Calculated properties

La3SrP4 in No. 13; r2SCAN+rVV10; mean Bader charge (Sr) 1.43 e; mean Bader charge (La) 1.71 e; mean Bader charge (P) -1.64 e